compound & symmetry & theory & formation energy per atom [eV atom⁻¹] \\
\hline
TlCa$_2$PuCl$_8$ & No. 10 & r2SCAN+U & -2.3 \\
Zr$_2$CuAl & No. 123 & r²SCAN & -0.3 \\
In$_5$Sb & No. 189 & r²SCAN & 0.1 \\
C$_{32}$H$_{36}$N$_2$O$_4$S$_2$ & No. 2 & r2SCAN+rVV10 & -0.2 \\
Y$_2$IrZn & No. 11 & r²SCAN & -0.7 \\
ZrTaIr$_2$ & No. 51 & r²SCAN & -0.7 \\
Ca3Pd7Zn2 & R-3m & r²SCAN & -0.7 \\
SrSnGeO5 & C2/c & r²SCAN & -2.3 \\